[hybrid DFT (HSE06)] rock-salt barium telluride: electronic permittivity = 5.27, refractive index = 2.30, birefringence = 0.000, reflectance below the gap = 0.155, electronic polarisability = 12.1 Å³ per formula unit [experimental value: electronic permittivity = 5.66 (rock-salt), refractive index = 2.44 (cubic, at 589 nm, 298 K)]
[DFT (r2SCAN)] LaBiO3 (R3c): electronic permittivity = 5.09, ionic permittivity = 18.3, refractive index = 2.26, birefringence = 0.047, reflectance below the gap = 0.149, electronic polarisability = 11.8 Å³ per formula unit
[DFT (r2SCAN)] Ba2CuScO4 (P4/mmm): electronic permittivity = 4.45, ionic permittivity = 13.9, refractive index = 2.11, birefringence = 0.007, reflectance below the gap = 0.127, electronic polarisability = 17.3 Å³ per formula unit
[hybrid DFT (HSE06)] neodymium hydroxychloride (P2_1/m): electronic permittivity = 3.25, refractive index = 1.80, birefringence = 0.036, reflectance below the gap = 0.082, electronic polarisability = 7.80 Å³ per formula unit
[hybrid DFT (HSE06)] YTOS (I4/mmm): electronic permittivity = 5.58, refractive index = 2.36, birefringence = 0.027, reflectance below the gap = 0.164, electronic polarisability = 23.5 Å³ per formula unit
[hybrid DFT (HSE06)] FeCrF6 (R-3): electronic permittivity = 2.63, refractive index = 1.62, birefringence = 0.028, reflectance below the gap = 0.056, electronic polarisability = 8.10 Å³ per formula unit
[hybrid DFT (HSE06)] CaSnN2 (R-3m): electronic permittivity = 6.35, refractive index = 2.52, birefringence = 0.206, reflectance below the gap = 0.186, electronic polarisability = 7.99 Å³ per formula unit
[DFT (r2SCAN)] SrCaSn (Pnma): electronic permittivity = 13.1, ionic permittivity = 9.88, refractive index = 3.62, birefringence = 0.049, reflectance below the gap = 0.321, electronic polarisability = 20.1 Å³ per formula unit
[hybrid DFT (HSE06)] orthorhombic MgB12C2: electronic permittivity = 7.08, refractive index = 2.66, birefringence = 0.104, reflectance below the gap = 0.206, electronic polarisability = 17.4 Å³ per formula unit
[hybrid DFT (HSE06)] Ba8As5F (I-4): electronic permittivity = 7.61, refractive index = 2.76, birefringence = 0.105, reflectance below the gap = 0.219, electronic polarisability = 77.9 Å³ per formula unit
[r²SCAN and r²SCAN+rVV10] AgCd2AlSe4 (I-42m): electronic permittivity = 6.30, ionic permittivity = 3.00, refractive index = 2.51, birefringence = 0.030, reflectance below the gap = 0.185, electronic polarisability = 32.1 Å³ per formula unit
[DFT (r2SCAN)] La4Cu4O4Se3S (P4mm): electronic permittivity = 7.01, ionic permittivity = 13.1, refractive index = 2.65, birefringence = 0.207, reflectance below the gap = 0.204, electronic polarisability = 45.5 Å³ per formula unit
[r²SCAN and r²SCAN+rVV10] GaSiAsSe (P3m1): electronic permittivity = 8.16, ionic permittivity = 1.34, refractive index = 2.86, birefringence = 0.489, reflectance below the gap = 0.232, electronic polarisability = 16.0 Å³ per formula unit
[hybrid DFT (HSE06)] beta-nickel hydroxide: electronic permittivity = 3.16, refractive index = 1.78, birefringence = 0.044, reflectance below the gap = 0.079, electronic polarisability = 3.78 Å³ per formula unit [experimental value: refractive index = 1.76 (at 589 nm, in the basal plane)]
[r²SCAN and r²SCAN+rVV10] InGaTeSe (P3m1): electronic permittivity = 9.28, ionic permittivity = 2.74, refractive index = 3.05, birefringence = 0.083, reflectance below the gap = 0.256, electronic polarisability = 20.9 Å³ per formula unit
[hybrid DFT (HSE06)] NH4FePO4·H2O (Pc): electronic permittivity = 2.62, refractive index = 1.62, birefringence = 0.050, reflectance below the gap = 0.056, electronic polarisability = 9.88 Å³ per formula unit
[hybrid DFT (HSE06)] Cu2Mn3O8 (C2/m): electronic permittivity = 6.27, refractive index = 2.50, birefringence = 0.400, reflectance below the gap = 0.184, electronic polarisability = 19.9 Å³ per formula unit
[hybrid DFT (HSE06)] Cu2FeF9 (P-3m1): electronic permittivity = 3.72, refractive index = 1.93, birefringence = 0.010, reflectance below the gap = 0.101, electronic polarisability = 18.2 Å³ per formula unit
[hybrid DFT (HSE06)] YSc(BO3)2 (R-3): electronic permittivity = 3.22, refractive index = 1.79, birefringence = 0.084, reflectance below the gap = 0.081, electronic polarisability = 11.1 Å³ per formula unit
[hybrid DFT (HSE06)] silver indium telluride (P-4m2): electronic permittivity = 8.80, refractive index = 2.97, birefringence = 0.028, reflectance below the gap = 0.246, electronic polarisability = 23.0 Å³ per formula unit [experimental value: AgInTe2 (I-42d): electronic permittivity = 6.48 (300 K, E perpendicular to [111]); AgInTe2 (chalcopyrite, I-42d): refractive index = 3.4]
[DFT (r2SCAN)] TlVO2(SO4)·3H2O (P2_1): electronic permittivity = 3.00, ionic permittivity = 5.64, refractive index = 1.73, birefringence = 0.063, reflectance below the gap = 0.072, electronic polarisability = 18.5 Å³ per formula unit
[r²SCAN+U and HSE06] SrVMoO6 (P1): electronic permittivity = 4.14, ionic permittivity = 14.8, refractive index = 2.03, birefringence = 0.419, reflectance below the gap = 0.116, electronic polarisability = 14.9 Å³ per formula unit
[DFT (r2SCAN)] KCdZn2(BO3)2F (P-31c): electronic permittivity = 2.85, ionic permittivity = 4.73, refractive index = 1.69, birefringence = 0.127, reflectance below the gap = 0.065, electronic polarisability = 15.0 Å³ per formula unit
[DFT (r2SCAN)] germanium(IV) sulfate (R3): electronic permittivity = 2.74, ionic permittivity = 4.14, refractive index = 1.66, birefringence = 0.016, reflectance below the gap = 0.061, electronic polarisability = 11.7 Å³ per formula unit
[hybrid DFT (HSE06)] Wadsley–Roth Nb9VO25: electronic permittivity = 4.86, refractive index = 2.20, birefringence = 0.039, reflectance below the gap = 0.141, electronic polarisability = 63.9 Å³ per formula unit
[DFT (r2SCAN)] CuAl5Se8 (C2): electronic permittivity = 5.91, ionic permittivity = 2.46, refractive index = 2.43, birefringence = 0.012, reflectance below the gap = 0.174, electronic polarisability = 49.6 Å³ per formula unit
[DFT (r2SCAN)] LaTiSbO6 (P-31c): electronic permittivity = 4.24, ionic permittivity = 17.6, refractive index = 2.06, birefringence = 0.165, reflectance below the gap = 0.120, electronic polarisability = 15.2 Å³ per formula unit
[r²SCAN and r²SCAN+rVV10] Ba2GaSbS5 (Pnma): electronic permittivity = 5.62, ionic permittivity = 6.35, refractive index = 2.37, birefringence = 0.088, reflectance below the gap = 0.165, electronic polarisability = 34.9 Å³ per formula unit
[hybrid DFT (HSE06)] Sr2PdIrO6 (C2/m): electronic permittivity = 6.71, refractive index = 2.59, birefringence = 0.435, reflectance below the gap = 0.196, electronic polarisability = 21.2 Å³ per formula unit
[hybrid DFT (HSE06)] Y3PO3 (C2/m): electronic permittivity = 5.94, refractive index = 2.44, birefringence = 0.412, reflectance below the gap = 0.175, electronic polarisability = 17.8 Å³ per formula unit
[r²SCAN and HSE06] CuTi2O5 (C2/c): electronic permittivity = 5.34, ionic permittivity = 20.8, refractive index = 2.31, birefringence = 0.093, reflectance below the gap = 0.157, electronic polarisability = 11.9 Å³ per formula unit
[r²SCAN+U and HSE06] Sr2AlVO5 (Ima2): electronic permittivity = 3.63, ionic permittivity = 9.78, refractive index = 1.91, birefringence = 0.127, reflectance below the gap = 0.097, electronic polarisability = 13.1 Å³ per formula unit